{"compound": "CuCdAlTe3", "space_group": "Cm, No. 8", "method": "r²SCAN+rVV10", "me*[010] [m0]": 0.12, "electron m* at 24° relative to the c axis [m0]": 0.15, "effective electron mass at 24° to the a* axis [m0]": 0.18}
{"compound": "CsTaSiS5", "space_group": "P-1", "method": "r²SCAN+rVV10", "effective mass of electrons at an angle of 4° to the crystallographic a axis [m0]": 0.21, "electron effective mass at 20° from the b axis [m0]": 1.1}
{"compound": "NpO2(IO3)2", "space_group": "P2_1/c, No. 14", "method": "r²SCAN+rVV10", "effective mass of electrons at an angle of 3° to the crystallographic a axis [m0]": 10, "me*[010] [m0]": 18}
{"compound": "Cu3P11", "space_group": "Cm, No. 8", "method": "r2SCAN", "effective mass of electrons at an angle of 11° to the crystallographic a axis [m0]": 0.48, "electron m* at 11° relative to the a–b plane normal [m0]": 0.53, "me*[010] [m0]": 1.3}
{"compound": "BaCu2MnCl8", "space_group": "C2/m", "method": "r²SCAN+U+rVV10", "me*[010] [m0]": 0.83, "effective electron mass at 6° to the a* axis [m0]": 3.0, "electron m* at 6° relative to the c axis [m0]": 8.9}
{"compound": "PdTeBr2", "space_group": "P-1, No. 2", "method": "r²SCAN+rVV10", "electron effective mass at 17° from the normal to the ac plane [m0]": 0.46, "electron m* at 28° relative to [10−1] [m0]": 0.64, "electron m* at 17° relative to [111] [m0]": 0.86}
{"compound": "NaYUS4", "space_group": "Imma, No. 74", "method": "r²SCAN+rVV10", "effective mass of electrons along the crystallographic c axis [m0]": 3.8, "me*[010] [m0]": 4.4, "conduction-band effective mass along a [m0]": 7.5}
{"compound": "Rb2SrCdBr6", "space_group": "P21/c", "method": "r²SCAN+rVV10", "effective mass of electrons at an angle of 7° to the crystallographic a axis [m0]": 0.52, "electron mass transverse to that direction [m0]": 0.45}